DFT results

According to r²SCAN+D3(BJ)-ATM, a two-dimensional crystal of InGeS3 in P-31m, trigonal (thickness 1 layer) has an energy of cleavage of 0.22 J m⁻².
At the PBEsol level, a Sn substitutional on Co in Heusler TaCo2Al (site fraction 1/16) shows a N(E) within ~0.4 eV of EF of 0.630 states/eV per atom, a spin polarization near the Fermi level of -25.50 %, a total spin moment per cell of 13.97 μ_B and a maximum local spin moment of 1.010 μ_B.